DFT results

We ran r2SCAN on K2Mg(H2P2O7)2·2H2O [P-1] and found that its gap slope with pressure is 135 meV/GPa, its computed gap slope with log volume is -3.09 eV, its computed least direct gap slope with log volume is -2.68 eV and its hydrostatic bulk modulus is 22.9 GPa.
When Cu(NH$_{3}$)$_{5}$F$_{2}$·NH$_{3}$ [P2$_{1}$] is calculated with r2SCAN+rVV10, the gap slope with pressure is -10.4 meV/GPa, the computed gap slope with log volume is 0.26 eV and the hydrostatic bulk modulus is 24.8 GPa.
We ran r2SCAN+rVV10 on MnAl$_{2}$Te$_{4}$ [P$\bar{4}$2m] and found that its gap slope with pressure is -59.2 meV/GPa, its computed gap slope with log volume is 2.13 eV, its computed least direct gap slope with log volume is 1.74 eV, its log moment slope with log volume is 0.06 and its hydrostatic bulk modulus is 36.0 GPa.
When BiVO4 (C2/c) is measured, the bulk modulus is 150 GPa. When BiVO4 [Cmcm] is calculated with r2SCAN, the gap slope with pressure is -39.4 meV/GPa, the computed gap slope with log volume is 1.98 eV, the computed least direct gap slope with log volume is 3.26 eV and the hydrostatic bulk modulus is 50.2 GPa.
We ran r2SCAN on FeSeS [Pmn2$_{1}$] and found that its gap slope with pressure is 6.9 meV/GPa, its computed gap slope with log volume is -0.95 eV, its computed least direct gap slope with log volume is -1.24 eV and its hydrostatic bulk modulus is 138 GPa.
When CrNb$_{3}$(PO$_{4}$)$_{6}$ [R3] is calculated with r2SCAN+U, the gap slope with pressure is -9.9 meV/GPa, the computed gap slope with log volume is 0.66 eV, the computed least direct gap slope with log volume is 0.31 eV, the log moment slope with log volume is -0.04 and the hydrostatic bulk modulus is 66.8 GPa.
When double perovskite NiO6RuY2 is calculated with r2SCAN+U, the gap slope with pressure is -1.5 meV/GPa, the computed gap slope with log volume is 0.28 eV, the computed least direct gap slope with log volume is -0.53 eV, the log moment slope with log volume is 0.26 and the hydrostatic bulk modulus is 187 GPa.
When La$_{2}$BiO$_{5}$ [C2] is calculated with r2SCAN, the gap slope with pressure is 22.1 meV/GPa, the computed gap slope with log volume is -2.02 eV, the computed least direct gap slope with log volume is -3.08 eV and the hydrostatic bulk modulus is 91.6 GPa.
When BaMn$_{2}$FeSi$_{2}$O$_{9}$ [C2] is calculated with r2SCAN+U, the gap slope with pressure is -14.1 meV/GPa, the computed gap slope with log volume is 1.47 eV, the computed least direct gap slope with log volume is 1.39 eV, the log moment slope with log volume is 0.05 and the hydrostatic bulk modulus is 105 GPa.
When Zn$_{2}$MnV$_{3}$O$_{8}$ [C2/m] is calculated with r2SCAN+U, the gap slope with pressure is 3.9 meV/GPa, the computed gap slope with log volume is -0.72 eV, the computed least direct gap slope with log volume is -0.62 eV, the log moment slope with log volume is 0.23 and the hydrostatic bulk modulus is 184 GPa.
We ran r2SCAN+rVV10 on Ca6S5 [C2/m] and found that its gap slope with pressure is -19.8 meV/GPa, its computed gap slope with log volume is 1.06 eV, its computed least direct gap slope with log volume is 1.15 eV and its hydrostatic bulk modulus is 53.6 GPa.
When Ca$_{2}$PtRhO$_{6}$ [C2/m] is calculated with r2SCAN, the gap slope with pressure is -2.0 meV/GPa, the computed gap slope with log volume is 0.35 eV, the computed least direct gap slope with log volume is 0.48 eV, the log moment slope with log volume is 0.27 and the hydrostatic bulk modulus is 171 GPa.
We ran r2SCAN on Pb$_{3}$Si$_{2}$O$_{7}$ [R$\bar{3}$c] and found that its gap slope with pressure is -367 meV/GPa, its computed gap slope with log volume is 8.19 eV, its computed least direct gap slope with log volume is 8.19 eV and its hydrostatic bulk modulus is 22.3 GPa.
When C$_{9}$H$_{9}$NO$_{4}$ [P$\bar{1}$] is calculated with r2SCAN+rVV10, the gap slope with pressure is -189 meV/GPa, the computed gap slope with log volume is 2.18 eV, the computed least direct gap slope with log volume is 2.31 eV and the hydrostatic bulk modulus is 11.5 GPa.
Experiment gives Al2O3 (phase not stated) a bulk modulus of 251.2 GPa (adiabatic). When θ-Al2O3 [C2/m] is calculated with r2SCAN, the gap slope with pressure is 44.8 meV/GPa, the computed gap slope with log volume is -9.13 eV, the computed least direct gap slope with log volume is -9.99 eV and the hydrostatic bulk modulus is 204 GPa.
We ran r2SCAN+rVV10 on ZrF$_{4}$·3H$_{2}$O [P$\bar{1}$] and found that its gap slope with pressure is -30.7 meV/GPa, its computed gap slope with log volume is 0.98 eV, its computed least direct gap slope with log volume is 0.97 eV and its hydrostatic bulk modulus is 31.9 GPa.
When AgVTeO$_{5}$ [P2$_{1}$/c] is calculated with r2SCAN, the gap slope with pressure is -39.4 meV/GPa, the computed gap slope with log volume is 1.64 eV, the computed least direct gap slope with log volume is 1.31 eV and the hydrostatic bulk modulus is 41.7 GPa.
We ran r2SCAN+rVV10 on Rb$_{3}$CuCl$_{5}$ [Ibam] and found that its gap slope with pressure is -89.0 meV/GPa, its computed gap slope with log volume is 1.47 eV, its computed least direct gap slope with log volume is 1.42 eV, its log moment slope with log volume is 0.03 and its hydrostatic bulk modulus is 16.5 GPa.
We ran r2SCAN on Er$_{3}$Si$_{3}$O$_{10}$F [P2$_{1}$/c] (remark: 4f levels left out) and found that its gap slope with pressure is 36.2 meV/GPa, its computed gap slope with log volume is -5.02 eV, its computed least direct gap slope with log volume is -5.01 eV and its hydrostatic bulk modulus is 139 GPa.
When La$_{3}$BiO$_{7}$ [Cmcm] is calculated with r2SCAN, the gap slope with pressure is 28.4 meV/GPa, the computed gap slope with log volume is -3.30 eV, the computed least direct gap slope with log volume is -3.52 eV and the hydrostatic bulk modulus is 116 GPa.
As measured, ZnS (phase not stated) has a pressure slope of the gap of 57 meV/GPa. As measured, ZnS (β, F-43m) has a bulk modulus of 76.6 GPa. When zinc(II) sulfide [P3m1] is calculated with r2SCAN, the gap slope with pressure is 58.8 meV/GPa, the computed gap slope with log volume is -4.61 eV, the computed least direct gap slope with log volume is -4.61 eV and the hydrostatic bulk modulus is 78.5 GPa.
We ran r2SCAN on SrAuF$_{4}$ [I4/mcm] and found that its gap slope with pressure is 2.8 meV/GPa, its computed gap slope with log volume is -0.19 eV, its computed least direct gap slope with log volume is -0.24 eV, its log moment slope with log volume is 0.05 and its hydrostatic bulk modulus is 68.7 GPa.
When PdGeSeS2 [C2/m] is calculated with r2SCAN+rVV10, the gap slope with pressure is -105 meV/GPa, the computed gap slope with log volume is 2.43 eV, the computed least direct gap slope with log volume is 2.17 eV and the hydrostatic bulk modulus is 23.1 GPa.
When Ba$_{2}$CrO$_{5}$ [C2/m] is calculated with r2SCAN, the gap slope with pressure is -88.3 meV/GPa, the computed gap slope with log volume is 2.62 eV, the computed least direct gap slope with log volume is 1.85 eV and the hydrostatic bulk modulus is 29.7 GPa.
When MgNbIrZn [F$\bar{4}$3m] is calculated with r2SCAN, the gap slope with pressure is 7.1 meV/GPa, the computed gap slope with log volume is -1.19 eV, the computed least direct gap slope with log volume is -1.62 eV and the hydrostatic bulk modulus is 168 GPa.
When Cs3RhCl6 [C2/m] is calculated with r2SCAN+rVV10, the gap slope with pressure is 22.4 meV/GPa, the computed gap slope with log volume is -0.44 eV, the computed least direct gap slope with log volume is -0.69 eV and the hydrostatic bulk modulus is 19.9 GPa.
We ran r2SCAN on YScS$_{3}$ [Pnma] and found that its gap slope with pressure is -25.5 meV/GPa, its computed gap slope with log volume is 2.00 eV and its hydrostatic bulk modulus is 78.6 GPa.
When HfGe$_{2}$O$_{6}$ [C2/c] is calculated with r2SCAN, the gap slope with pressure is 39.4 meV/GPa, the computed gap slope with log volume is -3.53 eV, the computed least direct gap slope with log volume is -4.55 eV and the hydrostatic bulk modulus is 89.6 GPa.
We ran r2SCAN+rVV10 on Mg$_{3}$Si$_{4}$O$_{10}$(O$_{2}$) [Cc] and found that its gap slope with pressure is -5.7 meV/GPa, its computed gap slope with log volume is 0.27 eV, its computed least direct gap slope with log volume is 0.27 eV and its hydrostatic bulk modulus is 46.6 GPa.
When BaCa$_{4}$Co$_{2}$N$_{4}$ [P4/ncc] is calculated with r2SCAN, the gap slope with pressure is 10.1 meV/GPa, the computed gap slope with log volume is -0.70 eV, the computed least direct gap slope with log volume is -0.76 eV, the log moment slope with log volume is 0.20 and the hydrostatic bulk modulus is 70.1 GPa.
When BaMgBiF [P4/nmm] is calculated with r2SCAN+rVV10, the gap slope with pressure is 1.3 meV/GPa, the computed gap slope with log volume is -0.05 eV, the computed least direct gap slope with log volume is -0.05 eV and the hydrostatic bulk modulus is 40.7 GPa.
When Cu$_{2}$FeGeSe$_{4}$ [I$\bar{4}$2m] is calculated with r2SCAN, the gap slope with pressure is 7.2 meV/GPa, the computed gap slope with log volume is -0.49 eV, the computed least direct gap slope with log volume is -1.39 eV, the log moment slope with log volume is 0.18 and the hydrostatic bulk modulus is 68.1 GPa.